HSE06 predicts that Si on Hf's site near the interface of monoclinic HfO2(001) on amorphous SiO2 (1.3 Å from interface 1 on the m-HfO2 side, 7-fold O-coordinated site) (remark: one site in one model; this method missed its lab check) has an effective correlation energy U (charge 0) of 4.49 eV and an effective correlation energy U (charge -1) of -0.71 eV. TASK gives an O vacancy near the interface of orthorhombic Hf0.5Zr0.5O2(100) on amorphous Al2O3 (2.8 Å into the orthorhombic Hf0.5Zr0.5O2 from interface 2, at a site bonded to 2 Hf + 2 Zr) (remark: one site in one model; the same calculation in HSE06 missed its lab check) an effective correlation energy U (charge +1) of 0.19 eV, an effective correlation energy U (charge 0) of 1.23 eV and an effective correlation energy U (charge -1) of 0.30 eV. HSE06 gives interstitial oxygen near the 4H-SiC(11-20)/SiO2 interface (amorphous SiO2 layer, 0.8 Å away from interface 1, bonded to 2 silicon atom(s) when the charge is 0 and 2 when it is -2) (remark: one site in one model; includes a wider rearrangement of the stack; its rebonding leaves an atom further out short of a bond; the defect moves or rebonds away from this site; not converged with the cell's size; its depth differs with its charge; this method missed its lab check) an effective correlation energy U (charge -1) of -0.25 eV. HSE06 gives an Al vacancy close to the SiO2/Al0.25Ga0.75N interface for the two polar orientations of Al0.25Ga0.75N (5.8 Å deep in Al0.25Ga0.75N, measured from interface 1 (metal-polar (0001) face of Al0.25Ga0.75N against SiO2), 4 N neighbours) (remark: one site in one model; the defect moves or rebonds away from this site; not converged with the cell's size; a broken-symmetry spin state; this method missed its lab check) an effective correlation energy U (charge +1) of -0.54 eV.